Simulation summary

formula; space group; system; method; nearest-neighbor distance averaged over all atoms [Å]; slab thickness d between the centres of the outermost atoms [Å]; minimum interatomic distance [Å]
NbPd2; I4/mmm; (110) surface, 7.1 Å film; r2SCAN; 2.679; 4.659; 2.673
(1 1 0)-oriented monoclinic Ag4SbSe4 surface; C2/m; film 14.7 angstroms in thickness; PBEsol; 2.547; 14.58; 2.439